| formula | functional | interface separation energy [J m⁻²] | shortest film–substrate distance [Å] | interface dipole [eV] |
|---|---|---|---|---|
| cubic RbHgF₃ (110)/cubic LaAlO₃ (110) stack, lattice match 2 | r²SCAN+rVV10 | 1.88 | 1.79 | -1.06 |
| orthorhombic InS (101)/rhombohedral LiRhO₂ (0001) stack | r²SCAN+rVV10 | 0.972 | 2.21 | 2.60 |